{"formula": "Sb4AlP5", "sg": "I-4m2", "case": "on the lattice of In4AlP5", "xc": "DFT (PBEsol)", "D(E) averaged from about 0.2 eV below to about 0.2 eV above EF [states/eV per atom]": 0.471}
{"formula": "LaZnGa", "sg": "Ima2, no. 46", "xc": "rev-vdW-DF2", "D(E) averaged from about 0.2 eV below to about 0.2 eV above EF [states/eV per atom]": 0.537}
{"formula": "Au₂Sn₃", "sg": "P6₃/mmc, no. 194", "xc": "SCAN", "D(E) averaged from about 0.2 eV below to about 0.2 eV above EF [states/eV per atom]": 0.402}
{"formula": "RhPdNi₂Ge₂", "sg": "P4mm, no. 99", "case": "uniaxially strained by +1.5% along [100], zero transverse strain", "xc": "DFT-LDA", "D(E) averaged from about 0.2 eV below to about 0.2 eV above EF [states/eV per atom]": 0.412}
{"formula": "Pt2AgCu2", "sg": "I4mm", "xc": "SCAN+rVV10", "D(E) averaged from about 0.2 eV below to about 0.2 eV above EF [states/eV per atom]": 0.666}
{"formula": "SnMoGe₂", "sg": "Pmc2₁, no. 26", "xc": "DFT-LDA", "D(E) averaged from about 0.2 eV below to about 0.2 eV above EF [states/eV per atom]": 0.272}
{"formula": "Ca₂FePtO₆", "sg": "R3̄, no. 148", "xc": "r2SCAN meta-GGA", "D(E) averaged from about 0.2 eV below to about 0.2 eV above EF [states/eV per atom]": 0.482, "spin polarization around the Fermi energy [%]": 59.22, "largest on-site spin moment [μB]": 3.594}
{"formula": "Nb₃B₂", "sg": "P4/mbm, no. 127", "case": "uniaxially strained by +3% along [110], zero transverse strain", "xc": "r2SCAN meta-GGA", "D(E) averaged from about 0.2 eV below to about 0.2 eV above EF [states/eV per atom]": 0.260, "strain energy per atom [meV atom⁻¹]": 15.48, "axial stress under uniaxial loading (tensile positive) [GPa]": 12.79}
{"formula": "Mn₂MoN", "sg": "R3m, no. 160", "case": "under biaxial strain of +2% in the (112̄0) plane", "xc": "HSE06 hybrid DFT", "D(E) averaged from about 0.2 eV below to about 0.2 eV above EF [states/eV per atom]": 0.406, "spin polarization around the Fermi energy [%]": 0.07, "largest on-site spin moment [μB]": 3.046}
{"formula": "W₂NiAg", "sg": "Pmm2, no. 25", "case": "at a pressure of 4 GPa", "xc": "BEEF-vdW", "D(E) averaged from about 0.2 eV below to about 0.2 eV above EF [states/eV per atom]": 0.725, "Fermi-surface average of vF [10⁵ m/s]": 3.561}
{"formula": "La₄NiPt₃Sn₂", "sg": "Cm, no. 8", "case": "(010)-plane biaxial strain: +2%, cell clamped out of plane", "xc": "v2-sregTM", "D(E) averaged from about 0.2 eV below to about 0.2 eV above EF [states/eV per atom]": 0.708}
{"formula": "CaCoSn", "sg": "P4/nmm, no. 129", "xc": "r2SCAN meta-GGA", "D(E) averaged from about 0.2 eV below to about 0.2 eV above EF [states/eV per atom]": 0.681, "spin polarization around the Fermi energy [%]": -19.04, "largest on-site spin moment [μB]": 1.369}
{"formula": "InGaSb₂", "sg": "P4̄m2, no. 115", "xc": "DFT (PBEsol)", "D(E) averaged from about 0.2 eV below to about 0.2 eV above EF [states/eV per atom]": 0.394, "Fermi-surface average of vF [10⁵ m/s]": 10.05, "single-crystal elastic constant C11 [GPa]": 47.08, "single-crystal elastic constant C12 [GPa]": 55.89, "single-crystal elastic constant C13 [GPa]": 51.77, "single-crystal elastic constant C33 [GPa]": 85.86}
{"formula": "Zr₃AlC", "sg": "Pm3̄m, no. 221", "xc": "N12", "D(E) averaged from about 0.2 eV below to about 0.2 eV above EF [states/eV per atom]": 0.420}
{"formula": "ScHf₄Tl₅", "sg": "P4/mmm, no. 123", "xc": "r2SCAN meta-GGA", "remark": "doubtful: the cells may be in different spin or electronic states, so their differences needn't come from the stated change", "D(E) averaged from about 0.2 eV below to about 0.2 eV above EF [states/eV per atom]": 0.661}
{"formula": "AgCu2I4", "sg": "P-42m", "case": "+2% biaxial strain in the (110) plane", "xc": "PBEsol+D3(BJ)", "D(E) averaged from about 0.2 eV below to about 0.2 eV above EF [states/eV per atom]": 0.850}
{"formula": "Cu₆GaSb", "sg": "Pmm2, no. 25", "case": "applied [001]–[100] shear of +6.75%", "xc": "DFT (PBEsol)", "D(E) averaged from about 0.2 eV below to about 0.2 eV above EF [states/eV per atom]": 0.270, "strain energy per atom [meV atom⁻¹]": 9.839, "shear stress [GPa]": 3.678}
{"formula": "Ta₃NbW₂Ag₂", "sg": "Pmm2, no. 25", "case": "at a pressure of 12 GPa", "xc": "r2SCAN+SOC", "D(E) averaged from about 0.2 eV below to about 0.2 eV above EF [states/eV per atom]": 0.763}
{"formula": "YAg2Ga2", "sg": "I4/mmm", "case": "at 5 GPa", "xc": "vdW-DF", "D(E) averaged from about 0.2 eV below to about 0.2 eV above EF [states/eV per atom]": 0.515}
{"formula": "Ta₂V₃W", "sg": "R3̄m, no. 166", "case": "under biaxial strain of -1% in the (112̄0) plane", "xc": "HSE06 hybrid DFT", "D(E) averaged from about 0.2 eV below to about 0.2 eV above EF [states/eV per atom]": 0.247, "strain energy per atom [meV atom⁻¹]": 3.804, "average of the two in-plane principal stresses (tension taken as positive) [GPa]": -4.033}
{"formula": "CdCeCu2", "sg": "P63/mmc", "xc": "r2SCAN meta-GGA", "remark": "doubtful: the average over energy may be far from the value at the Fermi level itself, and can even change the other way", "D(E) averaged from about 0.2 eV below to about 0.2 eV above EF [states/eV per atom]": 1.331}
{"formula": "PdPt₂AsTe", "sg": "P2₁/m, no. 11", "xc": "DFT-LDA", "D(E) averaged from about 0.2 eV below to about 0.2 eV above EF [states/eV per atom]": 0.491}
{"formula": "SnSiAs2", "sg": "I-42d", "xc": "rMS-RPBEl", "D(E) averaged from about 0.2 eV below to about 0.2 eV above EF [states/eV per atom]": 0.082}
{"formula": "CaMgCu₂Sb₂", "sg": "P3̄m1, no. 164", "xc": "DFT (PBEsol)", "D(E) averaged from about 0.2 eV below to about 0.2 eV above EF [states/eV per atom]": 0.109}